Simulation summary

When a (0001) slab of NiAs-type lanthanum monoiodide (terminated by a half layer of I over La) is calculated with r²SCAN+rVV10, the surface formation energy is 0.66 J/m².
We ran r²SCAN on a (100) slab of epsilon-AuSn$_{2}$ (terminated by Au over Sn) and found that its surface formation energy is 0.81 J/m².
We ran r²SCAN on a (100) slab of yttrium orthoaluminate (YAlO$_{3}$) in Cmcm (terminated by 2 O over Y) and found that its surface formation energy is 1.14 J/m².
When a (001) slab of Y$_{6}$C$_{3}$S$_{2}$ in C2/m (terminated by a half layer of S over 3 Y) is calculated with r²SCAN, the surface formation energy is 1.11 J/m².